r²SCAN gives an O atom (bonded to 2 Ga and 1 Zn; 3.74 Å from the defect) at an O vacancy holding one H (charge +1; as H on metal; the missing O was bonded to 3 Ga; nearest metals Ga at 1.8 Å, Ga at 2.0 Å, Ga at 2.3 Å, Ga at 3.3 Å and Zn at 3.4 Å) in a-Ga-Zn-O (cation ratio Ga:Zn = 2:1) (remark: such values missed their lab check; a learned potential made the glass; the sign means little, as η is near 1) a ¹⁷O quadrupolar coupling constant C_Q of -4.51 MHz and a quadrupolar asymmetry of 0.96.
rev-vdW-DF2 predicts that the dissociation of adsorbed CH$_3$CH$_2$C into adsorbed CH$_3$CHC and H on Ru(10$\bar{1}$1) (remark: this method missed its lab check) has an activation energy (E$_a$) relative to the adsorbed reactant state of 0.52 eV.